DFT results

GFN1-xTB (tight binding) gives NbW3S7Se (Pm) (+1% biaxial strain in the (001) plane) a calculated band gap of 0.00 eV.